First-principles data

Crystal	Symmetry	Method	Average volume per atom [Å³ per atom]
Ta$_{10}$As$_3$Se$_2$	Cmme	r²SCAN	19
HfB2O5	P21/c	r²SCAN	8
Ca$_9$Nb$_2$O$_9$	I4/mmm	r²SCAN	14
Er$_6$Ge$_2$SiS$_{14}$	P3	r²SCAN	21
B$_2$SeS	P-1	HSE	18
RaPbO3	Pm-3m	r²SCAN+rVV10	16
Co$_2$Pt	C2/m	r²SCAN	13
Ti$_3$B$_4$C$_2$	R-3m	r²SCAN	9
YAg$_5$Te$_4$	C2/c	r²SCAN+rVV10	26
Ta$_{24}$Os$_5$Ir$_3$	Im-3	GGA-PBEsol	17
MgAl$_{28}$O$_{42}$	R3	r²SCAN	9
Li$_6$TlPb$_8$Cl$_{24}$	C2	HSEsol	27
Rb$_3$Ba$_{10}$Cu$_2$Nb$_{15}$O$_{50}$	P2/m	r²SCAN	15
MgGa6GeP8	I-42m	r²SCAN	21
Zn$_2$GeTe$_4$	P-3m1	r²SCAN+rVV10	29
Nb$_6$I$_{13}$F	Aea2	r²SCAN+rVV10	35